ErMn4Al8 (I4/mmm): theory against experiment

### Lattice constant c
| source | value | notes |
|---|---|---|
| PBE | 5.021 Å | calculated |
| expt. | 5.117 Å | CeMn4Al8 type |

### Lattice constant a
| source | value | notes |
|---|---|---|
| PBE | 8.813 Å | calculated |
| expt. | 8.892 Å | CeMn4Al8 type |